Simulation summary

| Compound | Symmetry | System | Theory | Maximum atomic moment m_max within PBEsol+U+V [μB] |
|---|---|---|---|---|
| La2FeAlO6 | P21/c | element: Fe | PBEsol+U+V (U and V by linear response) | 3.87 |